Simulation summary

[PBEsol ΔSCF on r2SCAN+rVV10 geometries] bare TiN (100) substrate, surface Ti atom (bonded to 5 N, and to Cl of the adsorbate; 0.1 Å below the adsorbate-free surface's top heavy atom; one of 2 alike) beside intact adsorbed SiH2Cl2, coverage 0.86 per nm² (remark: its lab check passed, but had no case like this; its calibration, in a metal, may not carry over; at best metastable, as a reacted form is lower): Ti 2p3/2 binding energy (referenced to the Fermi level, calibrated to one measured line) = 454.74 eV
[RPBE ΔSCF on r2SCAN+rVV10 geometries] TiSi2(001) (Strukturbericht C54, clean surface), surface Ti atom (bonded to 7 Si, and to Cl and Al of the adsorbate; level with the adsorbate-free surface's top heavy atom) beside intact adsorbed AlCl3, coverage 0.64 per nm² (remark: its lab check passed, but had no case like this; the thin slab distorts; the surface is metastable, as it has a lower form; its calibration, in a metal, may not carry over; at best metastable, as a reacted form is lower; a bond of the surface opens): Ti 2p3/2 binding energy (referenced to the Fermi level, calibrated to one measured line) = 453.98 eV